Computed values

scalar-relativistic r2SCAN gives an isolated pair of neutral O and Fe atoms (lowest electronic state found, relative to the separate atoms) (remark: not checked against measurements) an interaction energy (0.9 Å apart) of 34.65 eV, an interaction energy (1 Å apart) of 18.51 eV, an interaction energy (1.1 Å apart) of 8.501 eV, an interaction energy (1.2 Å apart) of 1.860 eV, an interaction energy (1.3 Å apart) of -1.979 eV and an interaction energy (1.4 Å apart) of -3.988 eV.